formula & space group & case & theory & remark & result \\
\hline
(100) Hf$_{2}$ZrN surface & Pnna & d$_{slab}$ = 11.1 Å & HSE06 & doubtful: it includes the strain energy of another functional's geometry & surface energy per unit area 2.73 J/m² \\
TiHfCN & P4mm & - & OFR2 & - & electronic density of states near the Fermi level (within about 0.4 eV) 0.290 states/eV per atom \\
Sr3BiS4 & I4/mmm & neutral H interstitial, 32-atom cell & r²SCAN & - & electronic density of states near the Fermi level (within about 0.4 eV) 0.126 states/eV per atom \\
delta-Al$_{3}$Ni$_{2}$ & - & Fe-on-Al substitution (Fe$_\text{Al}$) (11-fold site), 1 out of 18 & SCAN & doubtful: it includes the strain energy of another functional's geometry & substitutional energy 1.71 eV \\
6H-BaFeO$_{3}$ & - & neutral O vacancy (V$_\text{O}$) (site 1 of 2), 30-atom cell, chemical potentials of the pure elements & r²SCAN & - & E$_{f}$ 1.88 eV \\
Mg$_{2}$AuAg & P4/mmm & neutral Au-on-Ag antisite defect (Au$_\text{Ag}$), 32-atom cell, chemical potentials of the pure elements & PET-OMat-S (machine-learned potential) & - & E$_{f}$ -0.73 eV \\
Cd$_{2}$Hg$_{2}$SSe$_{3}$ & P3m1 & - & HSE06 & - & computed max. energy gap near E$_{F}$ 0.573 eV; computed HOMO-LUMO gap 0.573 eV \\
Cs$_{3}$Au$_{2}$I & P4/mmm & Zn-on-Au substitution (Zn$_\text{Au}$), doped with 12.5% zinc & r²SCAN & - & a 4.479 Å; lattice parameter c 13.00 Å; average distance from the impurity site to the 14 nearest atoms 4.106 Å; change in cell volume per atom 1.988 % \\
Ta13Nb3 & Amm2 & neutral Nb vacancy (next to 2 Nb and 6 Ta), 32-atom cell & HSEsol & doubtful & electronic density of states near the Fermi level (within about 0.4 eV) 0.975 states/eV per atom \\
Ca$_{3}$Pd$_{4}$Al$_{4}$ & I$\bar{4}$2m & neutral Pd vacancy (V$_\text{Pd}$), 33-atom cell, chemical potentials of the pure elements & r²SCAN+D3(BJ) & - & E$_{f}$ 1.86 eV \\
SrLa$_{3}$Al$_{8}$ & Cm & neutral La vacancy (V$_\text{La}$) (next to 12 Al, 1 La and 3 Sr), 36 atoms per supercell & MS0 & - & electronic density of states near the Fermi level (within about 0.4 eV) 0.522 states/eV per atom \\
InAl4P3Sb2 & R3m & (11-20) surface, 6.2 Å film & HSE06 & - & surface energy per unit area 0.70 J/m² \\
Ca$_{4}$Mg$_{3}$H$_{14}$ & P31m & neutral Mg vacancy (V$_\text{Mg}$), 63-atom cell, chemical potentials of the pure elements & LDA & doubtful: it includes the strain energy of another functional's geometry & E$_{f}$ 1.80 eV \\
Au$_{2}$InSbO$_{4}$ & P2/m & - & r²SCAN-L & doubtful: it includes the strain energy of another functional's geometry & excess enthalpy over a mechanical mixture of R$\bar{3}$m AuInO$_{2}$ and R$\bar{3}$m AuSbO$_{2}$ -18.06 meV per atom \\
Ti$_{5}$Nb$_{3}$C$_{4}$ & Cm & neutral Ti vacancy (V$_\text{Ti}$) (site 1 of 4), 24-atom cell, chemical potentials of the pure elements & PET-OMAD-S (machine-learned potential) & - & E$_{f}$ 4.62 eV \\
Zr$_{2}$TiRh$_{3}$ & Immm & neutral Zr self-interstitial (Zr$_\text{i}$), 36-atom cell, chemical potentials of the pure elements & r²SCAN+rVV10 & doubtful: it includes the strain energy of another functional's geometry & E$_{f}$ 4.30 eV \\